DFT results

YNi2In(10-10) slab [No. 194], t_film = 3.8 Å by HSE12s => work function 3.13 eV
Ba2AgSbO6 [No. 87], neutral v_O (5-fold site), supercell size: 50 atoms, reference: pure elements by BEEF-vdW (remark: doubtful: it includes the strain energy of another functional's geometry) => defect formation energy 1.38 eV
MnFeAl2 [I-4m2] by PBEsol+DMFT => largest lasting moment of a d shell in the paramagnet 2.486 μB, largest instantaneous moment of a d shell 2.909 μB
MgSc4Ag [No. 123] by DFT-HSE06 => density of states within about 0.2 eV of the Fermi level 1.131 states/eV per atom
Ti2PdSi2 [No. 127] by SCAN => density of states within about 0.4 eV of the Fermi level 0.529 states/eV per atom
ordered W0.625Mo0.375(110) slab [No. 123], t_film = 8.9 Å by HSE12s => work function 4.86 eV
trirutile WV2O6(001) slab, t_film = 4.3 Å by DFT-HSE06 => net moment 0.44 μB/atom
NiZn2Al6 [No. 189] by DFT-PBEsol => lowest optical phonon at the zone centre (negative if imaginary) 85.84 cm⁻¹
GaAsS3Se [P1], neutral As vacancy, 36-atom cell by ωB97X (remark: doubtful) => calculated widest gap near the Fermi level 6.147 eV
AgSn4Sb5(001) slab [No. 139], t_film = 15.0 Å by DFT-r2SCAN => surface energy 0.27 J/m2
TiGaAl [I41/amd], (001) surface, 12.0 Å film by DFT-HSE06 => density of states within about 0.2 eV of the Fermi level 0.320 states/eV per atom
Y4IrIn [No. 216], Rh_Ir, substituted fraction x = 1/4 by r²SCAN+rVV10 => density of states within about 0.4 eV of the Fermi level 0.754 states/eV per atom
Zr3Nb3C2N4 [No. 99], neutral Nb_Zr (site 1 of 3), 48-atom host supercell by DFT-HSE06 => density of states within about 0.4 eV of the Fermi level 0.310 states/eV per atom
SrScCuTe3(110) slab [No. 63], t_film = 4.0 Å by DFT-HSE06 => calculated smallest direct gap 1.681 eV
ordered Ba0.5Sr0.5(110) slab [No. 227], t_film = 10.1 Å by DFT-r2SCAN (remark: doubtful) => density of states within about 0.2 eV of the Fermi level 1.269 states/eV per atom
MgZrO3 [R3c] by DFT-PBEsol => energy of formation -3.19 eV/atom
Pb2CdSnSe4 [R-3m], neutral Cu interstitial, 32-atom cell, from the pure elements by vdW-DF3-opt1 (remark: doubtful: it includes the strain energy of another functional's geometry) => defect formation energy 0.87 eV
Ba3MgLa3Se8 [R-3m], neutral La vacancy, 30-atom cell by HSE03 => density of states within about 0.4 eV of the Fermi level 0.096 states/eV per atom
WPO5 [C2/c], As substituting for O (site 2 of 3), 1 in 20 by DFT-HSE06 => substitution energy 4.89 eV
Pd6CuAl2(001) slab [No. 69], t_film = 18.2 Å by MS-B86bl => work function 4.68 eV
MnIr8 [No. 139] by DFT-r2SCAN => density of states within about 0.4 eV of the Fermi level 0.801 states/eV per atom, spin polarisation near the Fermi level 6.11 %, largest spin moment on one atom 3.150 μB
Zr3Ti2Zn(110) slab [No. 123], t_film = 8.6 Å by DFT-r2SCAN => mean distance to the nearest neighbour 2.852 Å, distance between the film's outermost nuclei 6.619 Å, shortest distance between two atoms 2.827 Å
Ta4Ru2NiPdSn4 [No. 82] by MACE-MPA-0 (machine-learned potential) => bulk modulus 179 GPa
tiemannite (HgSe), Li_Hg, substituted fraction x = 1/16 by MS0 (remark: doubtful: it includes the strain energy of another functional's geometry) => substitution energy -1.31 eV
MgY3O [No. 12], B_O, substituted fraction x = 1/7 by DFT-r2SCAN => lattice constant a 6.906 Å, lattice constant b 6.907 Å, lattice constant c 4.883 Å, mean distance from the doped site to its 6 nearest neighbours 2.479 Å, change in volume per atom 3.030 %
V3Cr4 [No. 148], Mn_Cr (next to 8 Cr), substituted fraction x = 1/16 by DFT (LDA) => density of states within about 0.4 eV of the Fermi level 0.803 states/eV per atom
Sr2CaMg3 [No. 123] by DFT (LDA) => calculated band gap 0.00 eV
Y4CS2 [Cmmm] by DFT-PBEsol => calculated band gap 0.00 eV
Nb14PtSn [No. 65], neutral Sn_Nb (site 5 of 6), 32-atom host supercell by HSEsol => density of states within about 0.4 eV of the Fermi level 0.728 states/eV per atom
TiNiGeSi(100) slab [No. 31], t_film = 3.8 Å by MS1 => density of states within about 0.2 eV of the Fermi level 0.508 states/eV per atom
Hf2Si [No. 140] by PET-OMat-S (machine-learned potential) => energy of formation -0.74 eV/atom; vs experiment: formation enthalpy = -190 kJ/mol, or -0.65 eV/atom (298 K)
Pt2SnBi [No. 187] by DFT-PBEsol (remark: without LO-TO splitting) => top optical phonon 184 cm-1